DFT results

Calculations on SbNOF6 (space group R3) with DFT (r2SCAN) yield a calculated Eg (direct) of 2.70 eV.